formula	space group	case	theory	remark	result
Mg₂SrN₂	P3̄m1	+0.8% uniaxial strain along [11-20]	PBEsol	-	energy relative to the unstrained cell 0.455 meV/atom; uniaxial stress, positive in tension 1.331 GPa
bcc Li	-	+1.6% biaxial strain in the (001) plane	PET-OMAD-S (machine-learned potential)	-	energy relative to the unstrained cell 0.099 meV/atom; mean in-plane stress, positive in tension 0.075 GPa
GaSrGeH	P3m1	+3% biaxial strain in the (0001) plane	vdW-DF-C09	-	energy relative to the unstrained cell 14.92 meV/atom; mean in-plane stress, positive in tension 3.943 GPa
α-GeTe	R3m	-1% uniaxial strain along [1-100]	PBE	-	energy relative to the unstrained cell 0.681 meV/atom; uniaxial stress, positive in tension -0.626 GPa
tetragonal HfH₂	-	+0.8% biaxial strain in the (001) plane	PET-MAD-S 1.6 (machine-learned potential)	doubtful: it relaxed to a cell whose proportions differ from the given one's by over 8%	energy relative to the unstrained cell 0.440 meV/atom; mean in-plane stress, positive in tension 1.109 GPa
low quartz (SiO₂)	-	+3% biaxial strain in the (0001) plane	PET-MAD-S 1.6 (machine-learned potential)	-	energy relative to the unstrained cell 6.241 meV/atom; mean in-plane stress, positive in tension 2.461 GPa
bcc W	-	-1% biaxial strain in the (111) plane	MACE-MPA-0 (machine-learned potential)	-	energy relative to the unstrained cell 5.813 meV/atom; mean in-plane stress, positive in tension -5.916 GPa
AlB2-type NbB2	P6/mmm	-0.5% uniaxial strain along [0001]	MACE-MPA-0 (machine-learned potential)	-	energy relative to the unstrained cell 0.178 meV/atom; uniaxial stress, positive in tension -1.193 GPa